Task: estimate the r²SCAN+rVV10//rev-vdW-DF2 result for the decomposition of CH3OH* to CH2OH* + H* over Mo(321) in the presence of coadsorbed cyclopentadienyl (Cp) at 2.4 nm⁻² (in-plane cell area 1.67 nm²) (remark: the same calculation in rev-vdW-DF2 missed its lab check on clean surfaces' barriers; the layer has a lower arrangement that the search missed; the clean surface's cell may differ in width).
Answer: energy of the transition state less that on the clean surface, both relative to the gas 0.53 eV

Task: estimate the optB88-vdW//rev-vdW-DF2 result for the SiH2I2* → SiHI2* + H* step on PtSi(011) with Si termination, axes b < a < c, and 10.1 F per nm² preadsorbed (in-plane cell area 1.58 nm²) (remark: the same calculation in rev-vdW-DF2 missed its lab check on clean surfaces' barriers; the layer has a lower arrangement that the search missed; the surface itself rearranges; counts from the reactant's rearranged layer; the top may be too high, as its layer is in a higher form than the reactant's; may include a further rebuilding of the surface; it binds differently on the clean surface).
Answer: energy of the transition state less that on the clean surface, both relative to the gas -0.03 eV

Q: What does rev-vdW-DF2 give for the reaction Mo((CH3)3CN)2(N(CH3)2)2* + H* → Mo((CH3)3CN)2(N(CH3)2)* + HN(CH3)2* on Si-terminated tetragonal MoSi2(112) precovered with 4.8 H per nm² (1.65 nm² cell) (remark: this method missed its lab check on clean surfaces' barriers; the surface itself rearranges; the clean surface's cell may differ in width)?
A: The energy of the transition state less that on the clean surface, both relative to the gas is -0.08 eV.

Task: estimate the RPBE//rev-vdW-DF2 result for Ir(CH2CHCH2)3(ads) → Ir(CH2CHCH2)2(CH2CCH2)(ads) + H(ads) on Ir(111) at a CH2CHCH2 precoverage of 1.9 nm⁻² (in-plane cell area 1.61 nm²) (remark: it binds differently on the clean surface).
Answer: energy of the transition state less that on the clean surface, both relative to the gas 1.23 eV